compound  system  theory  remark  E_rem, lowest value among the sites found, any ligands sourced from the surface [eV]
GaN(10-10) slab, initially bare, with H surface coverage of 12.2 atoms per square nanometre  removal of one surface atom as NH3(g), 0.99 nm² cell  r2SCAN+rVV10  not checked against measurements; an upper bound  3.99
HCl-covered InP(110) (8.2 HCl/nm², initially bare)  removal of one surface atom as InCl(g), 1.47 nm² cell  HSE06//r2SCAN+rVV10  not checked against measurements; a rebuilt layer, which a real surface needn't reach; an upper bound  2.76
Ge(110), with one H on each top Ge atom, after adsorbing 0.7 O per nm²  removal of one surface atom as Ge(g), 1.36 nm² cell  r2SCAN+rVV10  not checked against measurements; an upper bound  6.30
initially bare 4H-SiC(11-20), after adsorbing 7.5 H per nm²  removal of one surface atom as SiH4(g), 1.07 nm² cell  r2SCAN+rVV10  not checked against measurements; an upper bound  7.55